{"compound": "Cs₂ZnFe₃F₁₂ (cesium zinc iron fluoride)", "space_group": "C2/m, no. 12", "method": "r2SCAN+U", "mean Bader basin volume (Cs) [Å³]": 38.4, "mean Bader basin volume (Zn) [Å³]": 8.4, "mean Bader basin volume (Fe) [Å³]": 8.0, "mean Bader basin volume (F) [Å³]": 14.8}
{"compound": "CsTl₂PuBr₆ (cesium thallium plutonium bromide)", "space_group": "P2₁/c, no. 14", "method": "r2SCAN+U", "mean Bader basin volume (Cs) [Å³]": 40.7, "mean Bader basin volume (Tl) [Å³]": 34.8, "mean Bader basin volume (Pu) [Å³]": 21.6, "mean Bader basin volume (Br) [Å³]": 42.3}
{"compound": "Mg₁₀In₆Ga intermetallic", "space_group": "P3̄1m, no. 162", "method": "r²SCAN", "mean Bader basin volume (Mg) [Å³]": 8.3, "mean Bader basin volume (In) [Å³]": 44.7, "mean Bader basin volume (Ga) [Å³]": 37.3}
{"compound": "Ca₂RhZn intermetallic", "space_group": "P2₁/m, no. 11", "method": "r²SCAN", "mean Bader basin volume (Ca) [Å³]": 15.7, "mean Bader basin volume (Rh) [Å³]": 36.3, "mean Bader basin volume (Zn) [Å³]": 28.1}
{"compound": "Pu(HSO4)2(SO4)", "space_group": "P-1", "method": "r2SCAN+U", "mean Bader basin volume (Pu) [Å³]": 14.8, "mean Bader basin volume (H) [Å³]": 1.5, "mean Bader basin volume (S) [Å³]": 3.4, "mean Bader basin volume (O) [Å³]": 14.9}
{"compound": "Au₄Zn₅Al intermetallic", "space_group": "C2/m, no. 12", "method": "r²SCAN", "mean Bader basin volume (Au) [Å³]": 21.5, "mean Bader basin volume (Zn) [Å³]": 12.3, "mean Bader basin volume (Al) [Å³]": 7.6}
{"compound": "KPu2SnCl8", "space_group": "P2/m", "method": "r2SCAN+U", "mean Bader basin volume (K) [Å³]": 21.0, "mean Bader basin volume (Pu) [Å³]": 23.0, "mean Bader basin volume (Sn) [Å³]": 22.9, "mean Bader basin volume (Cl) [Å³]": 35.8}
{"compound": "CoPd12In3", "space_group": "P4/mmm", "method": "r²SCAN", "mean Bader basin volume (Co) [Å³]": 11.2, "mean Bader basin volume (Pd) [Å³]": 16.2, "mean Bader basin volume (In) [Å³]": 14.5}
{"compound": "Sc₆MnGa₅ intermetallic", "space_group": "Immm, no. 71", "method": "r²SCAN", "mean Bader basin volume (Sc) [Å³]": 12.3, "mean Bader basin volume (Mn) [Å³]": 22.3, "mean Bader basin volume (Ga) [Å³]": 25.8}
{"compound": "Mg₂Pd₄Au₃ intermetallic", "space_group": "C2/m, no. 12", "method": "r²SCAN", "mean Bader basin volume (Mg) [Å³]": 5.5, "mean Bader basin volume (Pd) [Å³]": 18.2, "mean Bader basin volume (Au) [Å³]": 20.3}
{"compound": "Ti₃Au₄Al intermetallic", "space_group": "I4/mmm, no. 139", "method": "r²SCAN", "mean Bader basin volume (Ti) [Å³]": 10.7, "mean Bader basin volume (Au) [Å³]": 23.8, "mean Bader basin volume (Al) [Å³]": 7.5}
{"compound": "ScTi₂Mo intermetallic", "space_group": "P4/mmm, no. 123", "method": "r²SCAN", "mean Bader basin volume (Sc) [Å³]": 15.0, "mean Bader basin volume (Ti) [Å³]": 16.8, "mean Bader basin volume (Mo) [Å³]": 25.5}
{"compound": "Rb₄PbCu₃F₁₂ (rubidium lead copper fluoride)", "space_group": "Im3̄m, no. 229", "method": "r2SCAN+U", "mean Bader basin volume (Rb) [Å³]": 23.5, "mean Bader basin volume (Pb) [Å³]": 19.1, "mean Bader basin volume (Cu) [Å³]": 8.9, "mean Bader basin volume (F) [Å³]": 14.1}
{"compound": "FeNi₉Ga₂ intermetallic", "space_group": "P4/mmm, no. 123", "method": "r²SCAN", "mean Bader basin volume (Fe) [Å³]": 10.0, "mean Bader basin volume (Ni) [Å³]": 11.1, "mean Bader basin volume (Ga) [Å³]": 11.0}
{"compound": "Sr2YbIrO6", "space_group": "P21/c", "method": "r²SCAN", "mean Bader basin volume (Sr) [Å³]": 16.4, "mean Bader basin volume (Yb) [Å³]": 11.7, "mean Bader basin volume (Ir) [Å³]": 11.0, "mean Bader basin volume (O) [Å³]": 13.2}
{"compound": "K₃Ho₂YO₆ (potassium holmium yttrium oxide)", "space_group": "C2/m, no. 12", "method": "r²SCAN", "mean Bader basin volume (K) [Å³]": 18.4, "mean Bader basin volume (Ho) [Å³]": 13.4, "mean Bader basin volume (Y) [Å³]": 12.7, "mean Bader basin volume (O) [Å³]": 15.9}
{"compound": "SrPt₅Ga₂ intermetallic", "space_group": "Immm, no. 71", "method": "r²SCAN", "mean Bader basin volume (Sr) [Å³]": 17.3, "mean Bader basin volume (Pt) [Å³]": 20.3, "mean Bader basin volume (Ga) [Å³]": 11.6}
{"compound": "MnB (manganese boride)", "space_group": "I4₁/amd, no. 141", "method": "r²SCAN", "mean Bader basin volume (Mn) [Å³]": 8.9, "mean Bader basin volume (B) [Å³]": 7.9}
{"compound": "PbGaNpCl6", "space_group": "P-31c", "method": "r2SCAN+U", "mean Bader basin volume (Pb) [Å³]": 24.7, "mean Bader basin volume (Ga) [Å³]": 25.8, "mean Bader basin volume (Np) [Å³]": 21.3, "mean Bader basin volume (Cl) [Å³]": 35.6}
{"compound": "MnRhPd₁₄ intermetallic", "space_group": "Amm2, no. 38", "method": "r²SCAN", "mean Bader basin volume (Mn) [Å³]": 10.6, "mean Bader basin volume (Rh) [Å³]": 15.4, "mean Bader basin volume (Pd) [Å³]": 15.2}
{"compound": "Mn₃Ca₄SbO₁₂", "space_group": "P1̄, no. 2", "method": "r2SCAN+U", "mean Bader basin volume (Ca) [Å³]": 11.1, "mean Bader basin volume (Mn) [Å³]": 6.9, "mean Bader basin volume (Sb) [Å³]": 8.6, "mean Bader basin volume (O) [Å³]": 12.2}
{"compound": "Hf3Ni2Pd2As4", "space_group": "Pm", "method": "r²SCAN", "mean Bader basin volume (Hf) [Å³]": 13.6, "mean Bader basin volume (Ni) [Å³]": 12.6, "mean Bader basin volume (Pd) [Å³]": 18.3, "mean Bader basin volume (As) [Å³]": 20.8}
{"compound": "GeTaTe4", "space_group": "Cmc21", "method": "r2SCAN+rVV10", "mean Bader basin volume (Ge) [Å³]": 18.2, "mean Bader basin volume (Ta) [Å³]": 15.2, "mean Bader basin volume (Te) [Å³]": 34.1}
{"compound": "HfNi₆Ge₄ (hafnium nickel germanide)", "space_group": "P6̄m2, no. 187", "method": "r²SCAN", "mean Bader basin volume (Hf) [Å³]": 14.1, "mean Bader basin volume (Ni) [Å³]": 11.9, "mean Bader basin volume (Ge) [Å³]": 14.3}
{"compound": "BaMg₆Au₄ intermetallic", "space_group": "P6̄m2, no. 187", "method": "r²SCAN", "mean Bader basin volume (Ba) [Å³]": 27.7, "mean Bader basin volume (Mg) [Å³]": 7.3, "mean Bader basin volume (Au) [Å³]": 41.6}
{"compound": "AgPb2TeO6", "space_group": "R3", "method": "r²SCAN", "mean Bader basin volume (Ag) [Å³]": 17.6, "mean Bader basin volume (Pb) [Å³]": 20.4, "mean Bader basin volume (Te) [Å³]": 9.0, "mean Bader basin volume (O) [Å³]": 13.4}
{"compound": "BaAgCuS₂ (barium silver copper sulfide)", "space_group": "Cmme, no. 67", "method": "r²SCAN", "mean Bader basin volume (Ag) [Å³]": 18.8, "mean Bader basin volume (Ba) [Å³]": 25.9, "mean Bader basin volume (Cu) [Å³]": 15.3, "mean Bader basin volume (S) [Å³]": 25.1}
{"compound": "V₆Cr₅Mn intermetallic", "space_group": "Immm, no. 71", "method": "r²SCAN", "mean Bader basin volume (V) [Å³]": 11.4, "mean Bader basin volume (Cr) [Å³]": 13.8, "mean Bader basin volume (Mn) [Å³]": 15.0}
{"compound": "Ba₄PuN₅ (barium plutonium nitride)", "space_group": "I4, no. 79", "method": "r²SCAN", "mean Bader basin volume (Ba) [Å³]": 25.6, "mean Bader basin volume (Pu) [Å³]": 15.8, "mean Bader basin volume (N) [Å³]": 16.8}
{"compound": "Na3Pt4Ge4", "space_group": "I-43m", "method": "r²SCAN", "mean Bader basin volume (Na) [Å³]": 9.9, "mean Bader basin volume (Pt) [Å³]": 27.4, "mean Bader basin volume (Ge) [Å³]": 20.7}
{"compound": "Pb₄ZrTi₃O₁₂ (lead zirconium titanium oxide)", "space_group": "I4mm, no. 107", "method": "r²SCAN", "mean Bader basin volume (Pb) [Å³]": 20.1, "mean Bader basin volume (Zr) [Å³]": 10.1, "mean Bader basin volume (Ti) [Å³]": 7.3, "mean Bader basin volume (O) [Å³]": 13.0}
{"compound": "ZrCaTeO₆", "space_group": "P3̄1c, no. 163", "method": "r²SCAN", "mean Bader basin volume (Ca) [Å³]": 12.6, "mean Bader basin volume (Zr) [Å³]": 10.3, "mean Bader basin volume (Te) [Å³]": 8.4, "mean Bader basin volume (O) [Å³]": 15.3}